Simulation summary

## tetragonal AlIn2N2 (P42/mmc, no. 131)
r2SCAN results
theoretical E_gap: 0.00 eV